TASK gives defect complex of C_O and F near the interface of amorphous HfO2 on amorphous In2O3 (6.4 Å into the amorphous In2O3 from interface 1) (remark: one site in one model; shallow levels aren't counted; includes a wider rearrangement of the stack; its depth differs with its charge) a stable charge across the gap of amorphous In2O3 of 5 e.